{"formula": "Ge2Sn3S4Se6", "sg": "P3m1", "xc": "BEEF-vdW", "volume [Å³/atom]": 26.4}
{"formula": "LuSr2PO6", "sg": "Fm-3m", "xc": "AM05", "formation energy [eV/atom]": -3.03}
{"formula": "InZnAuBa", "sg": "R3m", "xc": "BLYP", "formation energy [eV/atom]": -0.50}
{"formula": "NiNbTi2", "sg": "P4/mmm", "xc": "PBEsol", "computed band gap [eV]": 0.00}
{"formula": "GaInScMg", "sg": "Pmmm", "xc": "HSE06", "remark": "without LO-TO splitting", "highest zone-center phonon [cm-1]": 283}
{"formula": "Ba2CaSnTe4", "sg": "P2/m", "xc": "PET-OMat-S (machine-learned potential)", "formation energy [eV/atom]": -1.35}
{"formula": "D019 Ti3In", "sg": "P63/mmc", "xc": "AM05", "formation energy [eV/atom]": -0.18}
{"formula": "LiAuNb", "sg": "Cmme", "xc": "PET-OMat-S (machine-learned potential)", "remark": "without LO-TO splitting", "highest zone-center phonon [cm-1]": 347}